Simulation summary

Formula	Space group	Case	Method	Remark	Surface energy [J/m2]
ordered Ge0.0625Si0.9375F4	P-43m	(111)-oriented surface	r2SCAN+rVV10	-	0.13
MgW2O6	Pmn2_1	(100)-oriented surface	r2SCAN+U+rVV10	-	1.31
Sr2InGe3	Pnma	(100)-oriented surface	r2SCAN	perhaps lowered by a distortion	0.71
ScPtCu2	I4/mmm	(110)-oriented surface	r2SCAN	-	1.68
Sc4Pd3In	R-3m	(01-15)-oriented surface	r2SCAN	-	1.31
CuMg2IrO6	P2_1/c	(111)-oriented surface	r2SCAN	-	1.17
TlHgSe	C2/m	(201)-oriented surface	r2SCAN	-	0.16
SrGa4O7	C2/c	(201)-oriented surface	r2SCAN+rVV10	-	1.34